DFT results

At the r²SCAN+D3(BJ) level, C7H8N4S (P21) ((001) plane strained biaxially by -3%) shows an energy relative to the unstrained cell of 1.654 meV/atom and a mean in-plane stress, positive in tension of -1.026 GPa. At the MACE-MPA-0 (machine-learned potential) level, the Mn-Fe-Co compound MnFe3Co3 (Fmm2) (-1.2% [010] uniaxial strain) shows an energy relative to the unstrained cell of 1.067 meV/atom and a uniaxial stress, positive in tension of -2.397 GPa. According to SevenNet-0 (machine-learned potential), the niobium boride Nb3B4 (Immm) (+3% shear, axes [010] and [100]) has an energy relative to the unstrained cell of 2.942 meV/atom and a shear stress of 2.994 GPa. According to PET-MAD-S 1.6 (machine-learned potential), Hg3Zn2Se5 (Cm) (+3% uniaxial strain along [100], other dimensions held) has an energy relative to the unstrained cell of 6.930 meV/atom and a uniaxial stress, positive in tension of 2.648 GPa. At the DFT-r2SCAN level, NaBaTiBiO6 (F-43m) (-0.5% biaxial strain in the (001) plane) shows an energy relative to the unstrained cell of 0.841 meV/atom and a mean in-plane stress, positive in tension of -1.706 GPa. At the r²SCAN+SOC level, phi-In2Ag (+0.75% [001] uniaxial strain) (remark: doubtful: the k-mesh, or the interpolation on it, may be too coarse) shows an energy relative to the unstrained cell of 0.108 meV/atom and a uniaxial stress, positive in tension of 0.477 GPa. According to PET-OMAD-S (machine-learned potential), B11 TiAg (P4/nmm) (-0.8% uniaxial strain along [110]) has an energy relative to the unstrained cell of 0.064 meV/atom and a uniaxial stress, positive in tension of -0.159 GPa. At the DFT-r2SCAN level, Ga3In3P2As4 (P3m1) ((11-20) plane strained biaxially by +0.8%) shows an energy relative to the unstrained cell of 1.233 meV/atom and a mean in-plane stress, positive in tension of 1.086 GPa. At the DFT-PBEsol level, GaIn5P4Sb2 (Cm) ((001) plane strained biaxially by -1.6%) shows an energy relative to the unstrained cell of 4.393 meV/atom and a mean in-plane stress, positive in tension of -1.621 GPa. At the rigid-ion Morse (force field) level, pseudobrookite TiSc2O5 ((001) plane strained biaxially by +2.4%) shows an energy relative to the unstrained cell of 16.25 meV/atom and a mean in-plane stress, positive in tension of 8.118 GPa. At the DFT-PBEsol level, 87R-SiC (R3m) (+1.6% biaxial strain in the (0001) plane) shows an energy relative to the unstrained cell of 9.503 meV/atom and a mean in-plane stress, positive in tension of 8.928 GPa. At the PET-OMAD-S (machine-learned potential) level, beta-magnesium molybdate ((001) plane strained biaxially by -1.5%) shows an energy relative to the unstrained cell of 3.230 meV/atom and a mean in-plane stress, positive in tension of -2.607 GPa.